Computed values

When the gas-phase dissociation Te(NMe2)(OH) → Te(OH) + NMe2 is calculated with PBE0-D3(BJ)//ωB97X-D3(BJ) (remark: not checked against measurements), the D_0 is 1.90 eV. We ran RPBE on rescaled r²SCAN geometries on a freestanding 1.24 nm (111) film of Cu (Fm-3m) (6 atomic layers, with 9 H atoms/nm² adsorbed in an ordered layer on the top face) (remark: this method missed its lab check on elements' work functions) and found that its mean work function φ (upper and lower surfaces) is 4.62 eV. We ran DFT-PBEsol on a single Ru adatom on Rh(111) (remark: the same calculation in r2SCAN+rVV10 missed its lab check on metal adatoms; functionals disagree on its spin) and found that its Ead, free-atom reference (negative for exothermic adsorption) is -5.356 eV. We ran r²SCAN+rVV10 on the reaction Si-H + HBr → Si-Br + H2 of one molecule with one Si-H bond in hydrogenated amorphous silicon nitride (SiN:H) with 20% H (modelled as Si44N62H26) (at one 1.48 Å bond picked as typical, with the attacked Si bonded to 1 H and 3 N, and the leaving H to 1 Si, in the product) (remark: the glass is a bond-switching model) and found that its interatomic distance from the attacked Si center to the Br of the reacting molecule is 2.22 Å. When interstitial B (B(i)) in 4H-SiC (P63mc) (4H polytype, charge 0, spin 1/2, about Cs symmetry, nucleus: Si with 3 C at 1.86 to 1.89 Å and 1 B at 1.90 Å, 2.57 Å from the atom with the most spin) is calculated with DD-PBE0 on HSE06 geometries (remark: this charge is never the stable one; the isotropic part lacks core polarization), the ²⁹Si Fermi contact term is -146 MHz and the axial component b of the ²⁹Si hyperfine tensor (A∥ = a + 2b) is -12.5 MHz. When the reaction [C2H3O2]* + Ru(dmbd)(CO)3 → [C2H3O2]Ru(dmbd)(CO)2* + CO (Ru(dmbd)(CO)3 = tricarbonyl(2,3-dimethylbutadiene)ruthenium) at a full inhibitor layer of acetic acid (bound by AcOH → C2H3O2* + ½ H2; 7.6 per nm²), less one molecule per cell, on bare Ru(0001) (1.57 nm² cell, gas at 10 Pa) is calculated with transition-state theory on optB88-vdW//r²SCAN+rVV10 (remark: not checked against measurements; from a constrained structure, not a true saddle; the true top may be higher; with estimated vibrations), the log10 of the site-normalized net reaction rate in s⁻¹ at 150 °C, with competing channels neglected is -26.1, the log10 of the site-normalized net reaction rate in s⁻¹ at 250 °C, with competing channels neglected is -21.7 and the log10 of the site-normalized net reaction rate in s⁻¹ at 350 °C, with competing channels neglected is -18.6. When a free-standing (-111) film of 6 cation layers cut from monoclinic (P21/c) HfO2 (bare, doped with 1 Y for Hf and 1 interstitial H per 44 Å² cell, dopants in the second cation layer) is calculated with PBEsol on r²SCAN+rVV10 geometries (remark: the same calculation in r2SCAN+rVV10 missed its lab check), the ΔE_seg of Y from the middle of the slab (favorable if < 0) is 0.020 eV per Y. When a normal Si-Si bond near the interface between nitrided SiO2 and Si(001) (1.2 Å into the Si from interface 1, total charge 0, reaction: Si-Si + H2S → Si-SH + H-Si) is calculated with RPBE (remark: one path at one site in one model; not checked against measurements), the initial-state energy relative to the isolated neutral site and gas-phase H2S is 0.49 eV, the ΔETS vs. neutral site + H2S(g) is 2.74 eV and the energy of the final state with respect to the neutral site plus free H2S is 1.78 eV. We ran CCSD(T)//ωB97X-D3(BJ) on the gas-phase dissociative electron attachment e⁻ + AsEt → As⁻ + C2H5 (remark: not checked against measurements) and found that its thermodynamic threshold energy at 0 K is 1.43 eV. When niobium- and nitrogen-doped tetragonal Hf0.5Zr0.5O2 (space group P42/nmc) with Nb on 12.5% of the cation sites and N on 6.25% of the anion sites (stress-free, one quasi-random Hf14Zr14Nb4O60N4 cell) is calculated with DFT (r2SCAN) (remark: not checked against measurements; the tetragonal cell is distorted, and is tetragonal only on average), the ε∞ (mean) is 5.24. When AlMe2Cl adsorbed on bare α-quartz SiO2(0001), closed by siloxane bridges (coverage 0.70 per nm², intact) is calculated with r²SCAN+rVV10, the net Bader charge of the adsorbate is 0.04 e and the vacuum energy level shift on adsorption is 0.50 eV. When w-GaN:Nd with Nd at 4.17% of cation sites (stress-free, one quasi-random Ga46Nd2N48 cell, single domain) is calculated with DFT-PBEsol (remark: not checked against measurements), the elastic constant C11 is 318 GPa, the elastic constant C12 is 126 GPa, the elastic constant C13 is 98 GPa, the elastic constant C33 is 347 GPa and the elastic constant C44 is 83 GPa. We ran scalar-relativistic LDA on a single gas-phase pair of neutral Co and Re atoms (lowest electronic state found, relative to the separate atoms) (remark: not checked against measurements; lacks spin-orbit coupling, which matters here) and found that its interaction energy at a separation of 1 Å is 128.6 eV, its interaction energy at a separation of 1.1 Å is 74.10 eV, its interaction energy at a separation of 1.2 Å is 41.42 eV, its interaction energy at a separation of 1.3 Å is 22.01 eV, its interaction energy at a separation of 1.4 Å is 10.65 eV and its interaction energy at a separation of 1.5 Å is 4.102 eV. We ran transition-state theory on r²SCAN+rVV10 on the reaction HfCp(NMe2)3 → C11H22HfN3* + H* (by C-H scission; HfCp(NMe2)3 = (cyclopentadienyl)tris(dimethylamido)hafnium) at a full inhibitor layer of thiophene (bound by thiophene → C4H4S*; 2.7 per nm²) on clean tungsten (110) surface (1.48 nm² cell, gas at 10 Pa) (remark: not checked against measurements; with estimated vibrations) and found that its Arrhenius Ea of the reaction from the adsorbed state at 250 °C is 1.00 eV, its log10(A / s⁻¹) for the reaction from the adsorbed state at 250 °C is 8.2, its common logarithm of the forward reaction rate coefficient (per second, from the adsorbed state) at 250 °C is -1.5 and its base-10 logarithm of the reactive sticking coefficient, 250 °C is -11.7. We ran hybrid DFT (HSE06) on a Si dangling bond (backed by three Si, a centre of the Pb family) near the interface of Si2N2O on (001)-oriented Si (0.8 Å into the Si from interface 1, total charge 0, reaction: Si-H + H′2 → Si-H′ + HH′) (remark: one path at one site in one model; this method missed its lab check) and found that its forward activation energy is 2.41 eV, its reverse energy barrier is 2.51 eV and its reaction energy, ΔE is -0.11 eV. When interstitial Li (Li(i)) in zinc-blende GaAs (charge +1, no free-carrier scattering, 1e20 defects/cm³) is calculated with PBEsol (partly with r²SCAN force constants) + T-matrix and Boltzmann transport (remark: the same calculation in r2SCAN missed its lab check on dopants that give free carriers; the defect's scattering is probably a little low), the average defect scattering rate of 0.5 THz phonons from the force-constant difference alone is 0.0032 ns⁻¹, the average defect scattering rate of 1 THz phonons from the force-constant difference alone is 0.085 ns⁻¹, the average defect scattering rate of 1.5 THz phonons from the force-constant difference alone is 1.2 ns⁻¹, the average defect scattering rate of 2 THz phonons from the force-constant difference alone is 13 ns⁻¹, the average defect scattering rate of 3 THz phonons from the force-constant difference alone is 40 ns⁻¹ and the average defect scattering rate of 4 THz phonons from the force-constant difference alone is 7.8 ns⁻¹. When an In atom (bonded to 6 O; 3.80 Å from the defect) at an O vacancy (charge +2; the missing O was bonded to 2 In and 1 Ga; nearest metals In at 2.2 Å, Ga at 2.9 Å, Zn at 3.2 Å, In at 3.4 Å and Ga at 3.8 Å) in In-Ga-Zn oxide (amorphous, 2:1:1 metal atomic ratio) is calculated with DFT (r2SCAN) (remark: not checked against measurements; a learned potential made the glass; without the cell's charged background, about 0.2 eV higher per unit of positive charge; with the core hole its sign may differ), the initial-state In 1s core-level binding energy shift relative to the In average in the defect-free film is 0.29 eV and the initial-state chemical shift of the In 1s XPS binding energy from the same atom's defect-free value is 0.10 eV. We ran HISS + transition-state theory with r²SCAN prefactors on interstitial H in non-crystalline Ga-Zn oxide of metal ratio Ga:Zn = 1:2 (156-atom sample no. 1) (remark: a learned potential made the glass; the activation energy is too high, to judge by measurements) and found that its log10 of the defect diffusion coefficient in cm²/s for charge state +1 at 100 °C is -18.8, its log10 of the defect diffusion coefficient in cm²/s for charge state +1 at 200 °C is -15.3, its log10 of the defect diffusion coefficient in cm²/s for charge state +1 at 300 °C is -12.9 and its log10 of the defect diffusion coefficient in cm²/s for charge state +1 at 400 °C is -11.3. We ran PBEsol ΔSCF on r²SCAN+rVV10 geometries on an Ir atom (bonded to H and 9 C) of intact adsorbed (1,3-cyclohexadiene)(methylcyclopentadienyl)iridium on Ir(111), with a quarter layer of O in fcc hollows (2×2) (coverage 0.98 per nm²) (remark: not checked against measurements; less sure for a transition metal in a compound) and found that its core-level Ir 4f7/2 binding-energy shift (relative to Ir bonded to 9 C in gaseous Ir(MeCp)(chd), after adding the adsorbate-free surface's work function) is 0.92 eV. We ran transition-state theory on rev-vdW-DF2//r²SCAN+rVV10 on the reaction MoO2Cl* + H2 → MoHO2* + HCl on amorphous WO3 with 4.1 OH per nm² (a model of tungsten's native oxide), carrying the product of O-H* + MoO2Cl2 → O-MoO2Cl* + HCl (1.46 nm² cell, gas at 10 Pa) (remark: not checked against measurements; a lower path may exist; one patch of a glass that a learned potential made; the precursor's own reaction is doubtful) and found that its Arrhenius Ea of the reaction from the adsorbed state at 250 °C is 1.28 eV, its common logarithm of the forward reaction rate coefficient (per second, from the adsorbed state) at 250 °C is -3.0, its log kb (base 10, backward reaction, s⁻¹) at 250 °C is 9.5 and its base-10 logarithm of the reactive sticking coefficient, 250 °C is -15.3. When polar orthorhombic (Pca21) Hf0.5Zr0.5O2 with Ga on 6.25% of the cation sites and F on 3.12% of the anion sites (stress-free, one quasi-random Hf15Zr15Ga2O62F2 cell, single domain, axis 1 the long one and 3 along the polarization as counted from fluorite) is calculated with r²SCAN+rVV10 (remark: not checked against measurements), the elastic constant C44 is 82 GPa, the elastic constant C55 is 77 GPa and the elastic constant C66 is 117 GPa. We ran ωB97M-V//ωB97X-D3(BJ) on the gas-phase dissociation Ta(NtBu)(NH2)2 → Ta(NH2)2 + NtBu (remark: not checked against measurements) and found that its D_0 is 5.88 eV. We ran B2GP-PLYP-D3(BJ)//ωB97X-D3(BJ) on the gas-phase dissociation SnCl3(NMe2) → SnCl3 + NMe2 (remark: not checked against measurements) and found that its D_0 is 2.53 eV. When a P atom (in Cl2P; bonded to 2 Cl, and to O of the surface) of reacted PCl3 (split into Cl2P (on O) and HCl (with H from the slab, with no bond to the surface)) on hydroxyl-terminated α-Al2O3(0001) at a bridging OH coverage of 15.3 nm⁻² (coverage 0.73 per nm²) is calculated with r²SCAN ΔSCF on r²SCAN+rVV10 geometries (remark: not checked against measurements; other products may be lower), the XPS chemical shift of P 2p3/2 vs. P bonded to 3 Cl in PCl3(g) is -2.69 eV, the initial-state contribution to the P 2p3/2 core-level shift relative to P bonded to 3 Cl in gas-phase PCl3 is -1.71 eV and the screening contribution to the P 2p3/2 binding energy shift with respect to P bound to 3 Cl atoms in gaseous PCl3 is -0.98 eV. When gaseous WSF (name: fluorosulfidotungsten) is calculated with CCSD(T)//ωB97X-D3(BJ) (remark: not checked against measurements; a ground state's spin is unsure), the EA (adiabatic) is 2.02 eV and the vertical detachment energy (VDE) of the anion is 2.09 eV. When a Ga atom (bonded to 4 O; 3.67 Å from the defect) at interstitial H (charge +1; as a hydroxyl; nearest metals Ga at 2.6 Å, In at 2.6 Å, Zn at 2.6 Å, Zn at 2.9 Å and Ga at 3.2 Å) in amorphous InGaZnO4 is calculated with DFT (r2SCAN) (remark: such values missed their lab check; a learned potential made the glass; includes a lasting rearrangement of the glass; the sign means little, as η is near 1), the gallium-71 quadrupolar coupling C_Q is 15.8 MHz and the quadrupolar asymmetry parameter ηQ is 0.97. We ran optB88-vdW//rev-vdW-DF2 on the reaction SiHCl2* → SiCl2* + H* on Si-terminated C49-TiSi2(021) (axes a < c < b) (remark: not checked against measurements) and found that its reaction energy with each species adsorbed separately is -0.16 eV. When a single gas-phase pair of neutral N and Sn atoms (lowest electronic state found, relative to the separate atoms) is calculated with scalar-relativistic CCSD(T) (remark: not checked against measurements), the interaction energy at a separation of 0.15 Å is 11432.8 eV, the interaction energy at a separation of 0.2 Å is 6657.6 eV, the interaction energy at a separation of 0.25 Å is 4132.4 eV, the interaction energy at a separation of 0.3 Å is 2707.5 eV, the interaction energy at a separation of 0.35 Å is 1869.8 eV and the interaction energy at a separation of 0.4 Å is 1347.6 eV. When AlMe3 adsorbed on fluorinated wurtzite ZnO(10-10), with 11.9 F per nm² (coverage 0.75 per nm², intact) is calculated with r²SCAN+rVV10 (remark: not checked against measurements; counts from the monomer, though the vapour can be largely dimers; the surface is metastable, as it has a lower form; a bond of the surface opens), the adsorption energy, defined as E(adsorbate/surface) − E(surface) − E(free adsorbate) is -1.64 eV. When boron- and lutetium-codoped wurtzite AlN, with 16.7% and 16.7% of cation sites occupied, respectively (stress-free, one quasi-random Al32B8Lu8N48 cell, single domain) is calculated with DFT (LDA) (remark: the same calculation in r2SCAN+rVV10 missed its lab check), the piezoelectric charge coefficient (d33) is 11.7 pm/V, the piezoelectric charge coefficient (d31) is -4.6 pm/V, the piezoelectric charge coefficient (d15) is -2.5 pm/V and the piezoelectric strain coefficient d33,f of a laterally clamped film, along c is 7.70 pm/V. When one added water molecule (whole or as two hydroxyls) in amorphous In-Zn oxide (In:Zn = 2:1) (at a site beside a void where it rests at charge 0 as two hydroxyls, with O bonded to Zn at 1.99 Å, In at 2.29 Å, In at 2.33 Å, and O bonded to Zn at 1.94 Å, Zn at 2.06 Å, In at 2.37 Å) is calculated with HISS (remark: a learned potential made the glass; not checked against measurements, and a related check on crystals missed; one site in one model; includes a lasting rearrangement of the glass), the relative energy of the two-OH form (intact molecule taken as zero) is -1.01 eV. When Cu interstitial in a-Sc2O3 (charge +1, mean over cells) is calculated with HSE06 on r²SCAN geometries (remark: not checked against measurements; a learned potential made the glass), the barrier to diffuse 10 Å from its lowest-energy site is 1.47 eV.